We ran r2SCAN+rVV10 on palladium trichloride (Immm) and found that its maximum atomic magnetic moment μ_max is 0.18 Bohr magnetons, its saturation magnetization is 0.02 T and its abs(P(EF)) is 53 %.

When PrPaB₄C₄ (P4/m) is calculated with DFT (r2SCAN) (remark: 4f moments left out; the magnetic order is undecided), the maximum atomic magnetic moment μ_max is 0.68 Bohr magnetons, the saturation magnetization is 0.10 T, the abs(P(EF)) is 11 % and the lowest energy among non-FM spin configurations, referenced to FM is -3 meV per magnetic atom.

When Ti3PdO (Pm-3m) is calculated with DFT (r2SCAN), the maximum atomic magnetic moment μ_max is 0.23 Bohr magnetons, the saturation magnetization is 0.18 T, the abs(P(EF)) is 50 % and the lowest energy among non-FM spin configurations, referenced to FM is 11 meV per magnetic atom.

We ran DFT (r2SCAN) on LiNbAl2 (I4/mmm) and found that its maximum atomic magnetic moment μ_max is 0.97 Bohr magnetons, its saturation magnetization is 0.28 T, its abs(P(EF)) is 9 % and its lowest energy among non-FM spin configurations, referenced to FM is 39 meV per magnetic atom.

When LiMnP (P4/nmm) is calculated with DFT (r2SCAN), the maximum atomic magnetic moment μ_max is 3.83 Bohr magnetons, the saturation magnetization is 0.00 T and the lowest energy among non-FM spin configurations, referenced to FM is -526 meV per magnetic atom.

We ran DFT (r2SCAN) on CaCr₂As₂ (I4/mmm) and found that its maximum atomic magnetic moment μ_max is 3.08 Bohr magnetons, its saturation magnetization is 0.00 T, its abs(P(EF)) is 0.0 % and its lowest energy among non-FM spin configurations, referenced to FM is -255 meV per magnetic atom.

We ran DFT (r2SCAN) on InZrS₂ (P-6m2) (remark: the magnetic order is undecided) and found that its maximum atomic magnetic moment μ_max is 0.26 Bohr magnetons, its saturation magnetization is 0.07 T, its abs(P(EF)) is 49 % and its lowest energy among non-FM spin configurations, referenced to FM is 3.6 meV per magnetic atom.

When LiMnBr₃ (R-3) is calculated with r2SCAN+U, the maximum atomic magnetic moment μ_max is 4.56 Bohr magnetons, the saturation magnetization is 0.00 T and the lowest energy among non-FM spin configurations, referenced to FM is -1 meV per magnetic atom.

When Mn2FeNi2 (I4/mmm) is calculated with DFT (r2SCAN), the maximum atomic magnetic moment μ_max is 3.61 Bohr magnetons, the saturation magnetization is 0.00 T, the abs(P(EF)) is 0.0 % and the lowest energy among non-FM spin configurations, referenced to FM is -72 meV per magnetic atom.

When V₃Sn (Cmcm) is calculated with DFT (r2SCAN), the maximum atomic magnetic moment μ_max is 0.95 Bohr magnetons, the saturation magnetization is 0.00 T, the abs(P(EF)) is 0.0 % and the lowest energy among non-FM spin configurations, referenced to FM is -100 meV per magnetic atom.

When GdNiB₄ (Cmmm) is calculated with DFT (r2SCAN) (remark: the magnetic order is undecided), the maximum atomic magnetic moment μ_max is 6.94 Bohr magnetons, the saturation magnetization is 0.00 T, the abs(P(EF)) is 0.0 % and the lowest energy among non-FM spin configurations, referenced to FM is -3 meV per magnetic atom.

We ran r2SCAN+U on Li₂CrO₂F (P6₃/mmc) and found that its maximum atomic magnetic moment μ_max is 2.40 Bohr magnetons, its saturation magnetization is 0.00 T and its lowest energy among non-FM spin configurations, referenced to FM is -54 meV per magnetic atom.